Calculated properties

Compound & Space group & System & Method & Refractive index at 589 nm on HSE06's bands & Birefringence at 589 nm on HSE06's bands \\
\hline
LiCuO$_{2}$ & C2/m, no. 12 & wavelength: 589 & HSE06 & 2.55 & 1.296 \\